Compound, Case, Method, e²Qq/h (¹⁴N) [MHz], Voronoi spin population of the atom [electrons]
β-Si₃N₄, "point defect Siᵢ, charge -3, spin 1/2, about C3h symmetry, nucleus: N with 3 Si at 1.70 to 1.81 Å, 3.01 Å from the atom with the most spin, mean of 6 alike", r²SCAN on HSE06 geometries, -2.35, 0.035